Simulation summary

compound; symmetry; case; theory; result
AuScNI; R3m; on the lattice of AuGaNI; r2SCAN+D3(BJ); "mean distance to the nearest neighbour 2.541 Å; mean distance from the Sc site to its 3 nearest neighbours 1.956 Å"
ordered Na0.5Li0.5NbO3; No. 146; (0001) plane strained biaxially by +1.5%, remaining dimensions unchanged; DFT (PBE); "mean distance to the nearest neighbour 1.964 Å; shortest distance from Li to its first shell of neighbours 2.159 Å; longest distance from Li to its first shell of neighbours 2.386 Å"
Pb2TiSnO6; No. 25; (001) plane strained biaxially by +1%, remaining dimensions unchanged; DFT (PBE); "mean distance to the nearest neighbour 2.072 Å; shortest distance from Sn to its first shell of neighbours 2.036 Å; longest distance from Sn to its first shell of neighbours 2.241 Å"
ordered Li9Sn2.5Si1.5; No. 156; lattice parameters set to Li18Si3Ge5 values; DFT (PBE); "mean distance to the nearest neighbour 2.554 Å; mean distance from the Sn site to its first shell of neighbours 2.849 Å"
AgAuSn2; No. 164; lattice parameters set to AgCuSn2 values; DFT (PBE); "mean distance to the nearest neighbour 2.760 Å; mean distance from the Au site to its 8 nearest neighbours 2.781 Å"
LuHf2NbO8; Cmm2; on the lattice of TiHf2NbO8; DFT-LDA; "mean distance to the nearest neighbour 1.974 Å; mean distance from the Lu site to its 6 nearest neighbours 2.113 Å"
B20 MnSi; -; (001) plane strained biaxially by +1%, remaining dimensions unchanged; DFT (PBE); "mean distance to the nearest neighbour 2.299 Å; shortest distance from Mn to its first shell of neighbours 2.299 Å; longest distance from Mn to its first shell of neighbours 2.802 Å"
Mg5ZnO6; No. 10; +0.75% shear deformation between [001] and [100]; DFT (PBE); "mean distance to the nearest neighbour 2.121 Å; shortest distance from Mg to its first shell of neighbours 2.109 Å; longest distance from Mg to its first shell of neighbours 2.144 Å"